Simulation summary

freestanding (111)-oriented nonpolar Pbcn Hf0.5Zr0.5O2 thin film with a thickness of 5 cation layers, indexed with a = 4.9 Å, b = 5.7 Å, c = 5.2 Å, Hf and Zr on alternating planes, each surface with 2 × (2 F in place of one O) per 48 Å² / r²SCAN+rVV10 (remark: not checked against measurements) / mean bond length of O bound to 3 cations (at the face with the lower vacuum level) 2.11 Å / mean Bader charge of O bound to 3 cations (at the face with the lower vacuum level) -1.34 e
free-standing (001) slab of polar orthorhombic (Pca21) HfO2 with 6 cation layers, polar axis ∥ c, H2O coverage of 2 per 26 Å² cell on each face, face signs from as-cut P / r²SCAN+rVV10 (remark: not checked against measurements; the film left that phase as it relaxed, and what it became depends on the search) / mean bond length of O bound to 3 cations (at the polarization's negative face) 2.07 Å / mean Bader charge of O bound to 3 cations (at the polarization's negative face) -1.29 e
unsupported ultrathin film of alpha-phase Ga2O3 (corundum, R-3c) consisting of 10 cation layers parallel to (10-10), Miller indices referred to a 5.0 × 5.0 × 13.4 Å cell, 7 H2O adsorbed per 67 Å² surface cell on each side / r²SCAN+rVV10 (remark: not checked against measurements; some molecules are loosely bound and turn easily; sensitive to the arrangement of H) / mean bond length of O bound to 3 cations (at the face with the higher vacuum level) 1.96 Å / mean Bader charge of O bound to 3 cations (at the face with the higher vacuum level) -1.32 e / mean bond length of OH bound to 1 cation (at the face with the higher vacuum level) 1.91 Å / mean Bader charge of OH bound to 1 cation (at the face with the higher vacuum level) -0.66 e / mean bond length of OH bound to 2 cations (at the face with the higher vacuum level) 1.97 Å / mean Bader charge of OH bound to 2 cations (at the face with the higher vacuum level) -0.67 e